At the r2SCAN+rVV10 level, a (100)-oriented surface of Pd(NO3)2 [P2_1/c, #14] (top layer half a plane of O, then O) shows a perpendicular relaxation of the outermost oxygen atoms away from the slab's central plane of -0.05 angstrom. At the r2SCAN level, a (10-10)-oriented surface of LaNiSb [P6_3/mmc, #194] (top layer half a plane of La, then NiSb) shows a perpendicular relaxation of the outermost lanthanum atoms away from the slab's central plane of -0.14 angstrom. According to r2SCAN+rVV10, the (130) surface of C10H8N6Se2Zn [Cmce] (ending in H over HSe, C2H (out of C4H2N), N, C, C2HN (out of C4H2N), H, N, Zn, N and HSe) has a perpendicular relaxation of the outermost hydrogen atoms away from the slab's central plane of 0.24 angstrom. According to r2SCAN, a (001)-oriented surface of K2SbF5 [Cmcm, #63] (top layer 2 F, then K2SbF) has a perpendicular relaxation of the outermost fluorine atoms away from the slab's central plane of -0.34 angstrom. At the r2SCAN level, a (100)-oriented surface of eta-carbide-type W3Fe3N (top layer half a plane of Fe2N2, then 2 Fe) shows a perpendicular relaxation of the outermost iron atoms away from the slab's central plane of -0.13 angstrom and a perpendicular relaxation of the outermost nitrogen atoms away from the slab's central plane of -0.34 angstrom. According to r2SCAN, a (110)-oriented surface of SrNiGe2 [Cmcm, #63] (top layer Sr, then Ge) has a perpendicular relaxation of the outermost strontium atoms away from the slab's central plane of -0.10 angstrom. According to r2SCAN, a (10-1)-oriented surface of Ba8IrPtAu2 [P2/m, #10] (top layer 2 Ba, then 2 Ba and IrPtAu2) has a perpendicular relaxation of the outermost barium atoms away from the slab's central plane of -0.10 angstrom. According to r2SCAN+U, a (110)-oriented surface of Ni3Mo2O8(TeO3) [C2/m, #12] (top layer O, then Ni, O (out of MoO2), MoO (out of MoO2), O and O) has a perpendicular relaxation of the outermost oxygen atoms away from the slab's central plane of 0.07 angstrom. At the r2SCAN level, a (11-20)-oriented surface of UCr6P4 [P-6m2, #187] (top layer P, then 2 Cr) shows a perpendicular relaxation of the outermost phosphorus atoms away from the slab's central plane of 0.14 angstrom. According to r2SCAN+U, a (001)-oriented surface of ZrVO4 [C2/m, #12] (top layer O, then O and ZrV) has a perpendicular relaxation of the outermost oxygen atoms away from the slab's central plane of 0.05 angstrom. At the r2SCAN level, a (110)-oriented surface of FeNi7 [Fm-3m, #225] (top layer half a plane of Ni, then FeNi3) shows a perpendicular relaxation of the outermost nickel atoms away from the slab's central plane of -0.15 angstrom. According to r2SCAN+rVV10, the (010) surface of AgGaTeS [Cc] (ending in GaS over Te) has a perpendicular relaxation of the outermost gallium atoms away from the slab's central plane of -0.61 angstrom and a perpendicular relaxation of the outermost sulfur atoms away from the slab's central plane of 0.26 angstrom. According to r2SCAN, the (10-1) surface of Sr2CaTeO6 [P21/c] (ending in O over O) has a perpendicular relaxation of the outermost oxygen atoms away from the slab's central plane of -0.29 angstrom. At the r2SCAN+rVV10 level, the (10-11) surface of Sr3Mg2Cu2Sb4 [P-3m1] (ending in Cu over Sb, Sr, Mg and Sb) shows a perpendicular relaxation of the outermost copper atoms away from the slab's central plane of -0.57 angstrom. At the r2SCAN level, a (110)-oriented surface of (NH4)3Ga2(PO4)3 [C2/c, #15] (top layer HO, then HO and N2H2P) shows a perpendicular relaxation of the outermost oxygen atoms away from the slab's central plane of -0.23 angstrom and a perpendicular relaxation of the outermost hydrogen atoms away from the slab's central plane of -0.77 angstrom. At the r2SCAN level, a (110)-oriented surface of CsCl-type TaRu (top layer TaRu, then TaRu) shows a perpendicular relaxation of the outermost tantalum atoms away from the slab's central plane of 0.05 angstrom and a perpendicular relaxation of the outermost ruthenium atoms away from the slab's central plane of -0.19 angstrom. At the r2SCAN level, a (110)-oriented surface of DyCu4Ag [F-43m, #216] (top layer half a plane of Cu, then DyCu2Ag) shows a perpendicular relaxation of the outermost copper atoms away from the slab's central plane of -0.18 angstrom. According to r2SCAN, a (100)-oriented surface of BaPt2 [Fd-3m, #227] (top layer half a plane of Pt, then Ba) has a perpendicular relaxation of the outermost platinum atoms away from the slab's central plane of -0.31 angstrom. At the r2SCAN level, a (001)-oriented surface of NiGe2 [Cmce, #64] (top layer half a plane of Ge, then Ge) shows a perpendicular relaxation of the outermost germanium atoms away from the slab's central plane of -0.30 angstrom. According to r2SCAN, a (010)-oriented surface of Al10Ge2O19 [Cmc2_1, #36] (top layer AlO2, then Al) has a perpendicular relaxation of the outermost aluminum atoms away from the slab's central plane of -0.43 angstrom. At the r2SCAN level, a (0001)-oriented surface of minrecordite (CaZn(CO3)2) (top layer half a plane of Zn, then CO3) shows a perpendicular relaxation of the outermost zinc atoms away from the slab's central plane of -0.43 angstrom. According to r2SCAN, a (10-11)-oriented surface of Ca4ZnSn2 [R-3m, #166] (top layer Ca, then Sn, Ca and Zn) has a perpendicular relaxation of the outermost calcium atoms away from the slab's central plane of -0.06 angstrom. At the r2SCAN+U level, the (100) surface of Ba2CoWO6 [Fm-3m] (ending in half a plane of Ba over O) shows a perpendicular relaxation of the outermost barium atoms away from the slab's central plane of -0.24 angstrom. At the r2SCAN+rVV10 level, a (001)-oriented surface of C12H22CaO14 [C2, #5] (top layer H, then O) shows a perpendicular relaxation of the outermost hydrogen atoms away from the slab's central plane of 0.03 angstrom.